ZnW<sub>2</sub>Ti<sub>3</sub> (110) [P4/mmm, tetragonal], 4.5 Å film by hybrid DFT (HSE06) → vacuum work function 4.6 eV
Al<sub>2</sub>GaPAs<sub>2</sub> (001) [Immm, orthorhombic], 11.3 Å film by r2SCAN+D3(BJ) → vacuum work function 4.7 eV